Relaxed structures from a DFT study of HCHO adsorbed on Ru(0001) precovered with 1.9 (EtCp) per nm²

They can include metastable forms and reference structures, such as a clean host or a free molecule. Learned potentials proposed many of the starting structures, and made any amorphous part.

A slab (C22H29ORu100), relaxed in rev-vdW-DF2 with the first 50 atoms held:
152
Lattice="13.5531 0 0 -6.7765 11.7373 0 0 0 25" pbc="T T F"
Ru 0 1.565 6
Ru 2.711 1.565 6
Ru 5.421 1.565 6
Ru 8.132 1.565 6
Ru 10.842 1.565 6
Ru -1.355 3.912 6
Ru 1.355 3.912 6
Ru 4.066 3.912 6
Ru 6.777 3.912 6
Ru 9.487 3.912 6
Ru -2.711 6.26 6
Ru 0 6.26 6
Ru 2.711 6.26 6
Ru 5.421 6.26 6
Ru 8.132 6.26 6
Ru -4.066 8.607 6
Ru -1.355 8.607 6
Ru 1.355 8.607 6
Ru 4.066 8.607 6
Ru 6.776 8.607 6
Ru -5.421 10.955 6
Ru -2.711 10.955 6
Ru 0 10.955 6
Ru 2.711 10.955 6
Ru 5.421 10.955 6
Ru 1.355 0.782 8.138
Ru 4.066 0.782 8.138
Ru 6.777 0.782 8.138
Ru 9.487 0.782 8.138
Ru 12.198 0.782 8.138
Ru 0 3.13 8.138
Ru 2.711 3.13 8.138
Ru 5.421 3.13 8.138
Ru 8.132 3.13 8.138
Ru 10.843 3.13 8.138
Ru -1.355 5.477 8.138
Ru 1.355 5.477 8.138
Ru 4.066 5.477 8.138
Ru 6.777 5.477 8.138
Ru 9.487 5.477 8.138
Ru -2.711 7.825 8.138
Ru 0 7.825 8.138
Ru 2.711 7.825 8.138
Ru 5.421 7.825 8.138
Ru 8.132 7.825 8.138
Ru -4.066 10.172 8.138
Ru -1.355 10.172 8.138
Ru 1.355 10.172 8.138
Ru 4.066 10.172 8.138
Ru 6.777 10.172 8.138
Ru 0 1.569 10.28
Ru 2.709 1.56 10.281
Ru 5.425 1.567 10.277
Ru 8.136 1.574 10.266
Ru 10.834 1.567 10.274
Ru -1.345 3.918 10.253
Ru 1.356 3.918 10.274
Ru 4.063 3.913 10.269
Ru 6.772 3.916 10.255
Ru 9.485 3.906 10.252
Ru -2.706 6.254 10.283
Ru 0.009 6.255 10.288
Ru 2.708 6.252 10.261
Ru 5.423 6.267 10.282
Ru 8.137 6.256 10.281
Ru -4.07 8.618 10.268
Ru -1.358 8.61 10.281
Ru 1.355 8.604 10.262
Ru 4.078 8.606 10.275
Ru 6.781 8.61 10.284
Ru -5.419 10.95 10.274
Ru -2.72 10.95 10.262
Ru 0.009 10.957 10.27
Ru 2.711 10.962 10.27
Ru 5.43 10.958 10.283
Ru 1.31 0.798 12.336
Ru 4.066 0.799 12.345
Ru 6.778 0.798 12.316
Ru 12.24 0.793 12.318
Ru 0.004 3.117 12.324
Ru 2.702 3.117 12.317
Ru 5.428 3.131 12.317
Ru -1.328 5.491 12.334
Ru 6.764 5.468 12.324
Ru 9.484 5.492 12.348
Ru -2.7 7.805 12.315
Ru -0.034 7.813 12.314
Ru 2.704 7.814 12.349
Ru 5.473 7.839 12.34
Ru 8.11 7.832 12.33
Ru 6.767 10.156 12.338
Ru 9.525 0.738 12.372
Ru 8.121 3.12 12.425
Ru 10.851 3.112 12.389
Ru 4.072 5.453 12.357
Ru -4.063 10.159 12.44
Ru -1.365 10.167 12.375
Ru 1.349 10.168 12.357
Ru 4.08 10.199 12.365
Ru 1.356 5.467 12.47
C 2.963 11.211 14.13
H 3.82 10.361 14.209
O 1.724 10.68 14.317
C 10.619 4.415 14.431
C 3.747 7.004 14.414
C -1.457 11.342 14.436
C 4.13 0.458 14.476
C 8.814 2.913 14.536
C 10.293 3.011 14.507
C 8.289 4.252 14.489
C 9.398 5.225 14.474
C 3.704 5.549 14.478
C 2.403 7.527 14.485
C -1.867 9.965 14.515
H 1.158 0.79 14.552
C 2.282 5.161 14.616
C 1.501 6.362 14.585
C -3.345 9.952 14.586
C -3.809 11.306 14.606
H -0.078 3.456 14.697
H 4.637 7.585 14.689
H -0.456 11.676 14.731
H 2.391 3.02 14.813
H -1.972 4.825 14.756
H 7.172 10.088 14.813
H 10.065 0.157 14.944
H 7.297 4.521 14.864
H 2.152 8.506 14.901
H 4.152 1.423 14.991
H 8.291 2.077 15.002
H 10.94 2.283 14.999
H 4.481 4.982 15
H 0.497 6.444 15.006
H 8.479 7.09 15.024
H -3.905 9.135 15.036
H -1.247 9.182 14.956
H -3.302 7.076 15.09
C 1.686 0.061 15.227
C 9.352 6.475 15.322
C 1.954 3.887 15.359
C 0.486 3.616 15.642
C -6.081 10.731 15.665
H 1.971 0.686 16.097
H 6.558 11.191 16.068
H 0.014 4.456 16.174
H 0.362 2.711 16.255
H 2.506 3.93 16.32
H -5.651 10.076 16.439
C 9.298 6.177 16.826
H 8.391 5.609 17.085
H 10.168 5.581 17.141
H 9.292 7.108 17.413
